Calculated properties

* MgCd2Pd3Zn2 (Immm): rev-vdW-DF2 (remark: doubtful: it includes the strain energy of another functional's geometry) mixing energy relative to Mg₃Pd₃Zn₂ and Cd₃Pd₃Zn₂ in the Immm structure -2.996 meV per atom